At the DFT-r2SCAN level, ilmenite-type MnO3Ti shows a magnetic moment of 0.0 μB/atom.